{"compound": "Li10CuAgO8", "space_group": "C2/m", "method": "DFT (PBEsol)", "B0 [GPa]": 82}
{"compound": "TaFe2Pt", "space_group": "I-4m2", "method": "DFT (PBEsol)", "B0 [GPa]": 236}
{"compound": "ZrNbSb", "space_group": "No. 69", "method": "DFT (PBEsol)", "B0 [GPa]": 139}
{"compound": "Ni2Pd2Au3In2", "space_group": "Cm", "method": "MACE-MPA-0 (machine-learned potential)", "B0 [GPa]": 125}
{"compound": "HfFe4Ge2", "space_group": "No. 136", "method": "DFT (PBEsol)", "B0 [GPa]": 204}
{"compound": "Co3Pd2", "space_group": "No. 156", "method": "MACE-MPA-0 (machine-learned potential)", "B0 [GPa]": 177}
{"compound": "MgZrSb", "space_group": "No. 129", "method": "DFT (PBEsol)", "B0 [GPa]": 75}
{"compound": "Zr3RhNi2Ga3", "space_group": "P-62m", "method": "MACE-MPA-0 (machine-learned potential)", "B0 [GPa]": 148}